Q: What does harmonic transition-state theory on optB88-vdW//rev-vdW-DF2 give for the reaction Ru(EtCp)(dmpd)* → Ru(dmpd)* + (EtCp)* on Ru(10-15) precovered with 5.9 O per nm² (1.69 nm² cell, dmpd: 2,4-dimethylpentadienyl) (remark: the same calculation in rev-vdW-DF2 missed its lab check on clean surfaces' barriers; the layer rearranges into a higher form than its reference, and a lower one may exist; the barrier may be far too high, as the path may not begin at the reactant's lowest pose; the search may have missed a lower arrangement of the layer; may be too fast, as any rise to the separated fragments isn't counted)?
A: The log10 of the forward rate coefficient in s⁻¹ at 200 °C is -10.4, the log10 of the forward rate coefficient in s⁻¹ at 300 °C is -6.1 and the log10 of the forward rate coefficient in s⁻¹ at 400 °C is -3.2.

Task: estimate the harmonic transition-state theory on rev-vdW-DF2 result for the reaction Rh(EtCp)(cod)* → Rh(EtCp)* + cod* on Rh(111) precovered with 10.2 H per nm² (1.57 nm² cell, cod: 1,5-cyclooctadiene) (remark: this method missed its lab check on clean surfaces' barriers; DFT didn't follow the whole path; may be too fast, as any rise to the separated fragments isn't counted).
Answer: log10 of the forward rate coefficient in s⁻¹ at 200 °C -1.1, log10 of the forward rate coefficient in s⁻¹ at 300 °C 1.4 and log10 of the forward rate coefficient in s⁻¹ at 400 °C 3.2

Task: estimate the harmonic transition-state theory on rev-vdW-DF2 result for the reaction MoI4* → MoI3* + I* on Mo(110) precovered with 23.2 B per nm² (1.12 nm² cell) (remark: this method missed its lab check on clean surfaces' barriers; the saddle is mainly another motion than the bond's breaking; may be too fast, as any rise to the separated fragments isn't counted).
Answer: log10 of the forward rate coefficient in s⁻¹ at 200 °C 11.5, log10 of the forward rate coefficient in s⁻¹ at 300 °C 11.6, log10 of the forward rate coefficient in s⁻¹ at 400 °C 11.7 and log10 of the fraction of gas-phase collisions with the surface that lead to reaction at 300 °C 0.0

Q: What does harmonic transition-state theory on r2SCAN+rVV10//rev-vdW-DF2 give for the reaction cyclo[CH(O)CH2CH2CHCHCH2CH2CH]* → cyclo[CCH(O)CH2CH2CHCHCH2CH2]* + H* on Ir(100) (remark: the same calculation in rev-vdW-DF2 missed its lab check on barriers; no saddle was found on the path)?
A: The log10 of the forward rate coefficient in s⁻¹ at 200 °C is 13.0, the log10 of the forward rate coefficient in s⁻¹ at 300 °C is 13.1, the log10 of the forward rate coefficient in s⁻¹ at 400 °C is 13.1 and the log10 of the backward rate constant in site⁻¹ s⁻¹ at 300 °C and unit coverages is 3.0.